{"formula": "Ge3Si7", "sg": "I-4m2", "xc": "MACE-MPA-0 (machine-learned potential)", "cell volume per atom [Å³ per atom]": 21}
{"formula": "Ba2CaO3", "sg": "C2/c", "xc": "DFT (r2SCAN)", "cell volume per atom [Å³ per atom]": 20}
{"formula": "Hg2Zn3S2Te3", "sg": "R3m", "xc": "DFT (PBEsol)", "cell volume per atom [Å³ per atom]": 27}
{"formula": "SrIrZn", "sg": "Imma", "xc": "DFT (PBEsol)", "cell volume per atom [Å³ per atom]": 19}